Calculated properties

crystal  system  theory  remark  ¹⁷O C_Q [MHz]
low-density a-InGaZnO4 model with ρ = 5.24 g·cm⁻³  O atom (bonded to 2 In and 1 Ga; to 1 In and 2 Ga without the defect; 1.96 Å from the defect) at an O vacancy (charge +2; the missing O was bonded to 2 In, 1 Ga and 1 Zn; nearest metals Zn at 1.9 Å, Ga at 2.0 Å, In at 2.3 Å, In at 3.1 Å and In at 3.6 Å)  HSE06 on r2SCAN geometries  such values missed their lab check; a learned potential made the glass; includes a lasting rearrangement of the glass  4.68